Simulation summary

HSE06 gives a complex of a Ga-for-Al substitution and a C-for-Al substitution (GaAl–CAl) in α-Al₂O₃ (R3̄c, rhombohedral) (charge +2, spin 1/2, about C1 symmetry, nucleus: Al with 5 O at 1.80 to 1.94 Å, 1.88 Å from the atom with the most spin) (remark: the isotropic part lacks core polarization) a smallest-magnitude principal component of A(²⁷Al) of -16.9 MHz, a ²⁷Al principal hyperfine constant Aii (middle in magnitude) of -20.0 MHz and a largest-magnitude principal value of the ²⁷Al hyperfine tensor of -20.2 MHz. HSE06 predicts that a complex of interstitial N and a Sc-for-Al substitution (Nᵢ–Sc_Al) in AlN (charge 0, spin 1/2, about Cs symmetry, nucleus: Al with 4 N at 1.81 to 1.87 Å, 1.81 Å from the atom with the most spin, mean of 2 alike) (remark: the isotropic part lacks core polarization) has a smallest-magnitude principal component of A(²⁷Al) of 34.1 MHz, a ²⁷Al principal hyperfine constant Aii (middle in magnitude) of 34.7 MHz and a largest-magnitude principal value of the ²⁷Al hyperfine tensor of 53.0 MHz.